DFT results

crystal; space group; system; method; remark; result
the gas-phase dissociation B(CH2SiMe3)Cl2⁺ → BCl2 + CH2SiMe3⁺ (rearranged); -; -; ωB97M-V//ωB97X-D3(BJ); not checked against measurements; dissociation energy at 0 K 1.59 eV
OH-terminated amorphous HfO2 (6.7 OH nm⁻²); -; "reaction O-H* + Hf(MeCp)2Me(OMe) → O-Hf(MeCp)2Me* + MeOH (Hf(MeCp)2Me(OMe) = methoxo(methyl)bis(methylcyclopentadienyl)hafnium) at a full inhibitor layer of aniline (bound by aniline + OH* → C6H6N* + H2O; 4.2 per nm²), less one molecule per cell,, 1.19 nm² surface unit cell, gas-phase pressure of 10 Pa"; transition-state theory on HSE06-D3(BJ)//r2SCAN+rVV10; "not checked against measurements; a surface atom is drawn up, over an unknown barrier; an unconfirmed saddle; one patch of a glass that a learned potential made; with estimated vibrations"; "log10 of the net rate per site in s⁻¹, ignoring competing reactions (150 °C) -20.6; log10 of the net rate per site in s⁻¹, ignoring competing reactions (250 °C) -17.5; log10 of the net rate per site in s⁻¹, ignoring competing reactions (350 °C) -15.3"
low-density non-crystalline InGaZnO4 (mass density 5.53 g/cm³); -; "In atom (bonded to 5 O; 3.73 Å from the defect) at interstitial H (charge -1; as H on metal; nearest metals Zn at 1.7 Å, Zn at 1.7 Å, Ga at 3.3 Å, Zn at 3.5 Å and In at 3.7 Å)"; DFT-r2SCAN; "such values missed their lab check, which had only other elements; a learned potential made the glass; usually not the lowest form at this charge; the sign means little, as η is near 1"; "quadrupole coupling C_Q of ¹¹⁵In -157 MHz; field-gradient asymmetry η 0.90"
diamond cubic Si; Fd-3m; interstitial Cr, charge +1, 5 unpaired electrons; r2SCAN + T-matrix; "not checked against measurements; leaves out scattering by the defect's spin or reorientation"; resonant phonon-scattering frequency 3.2 THz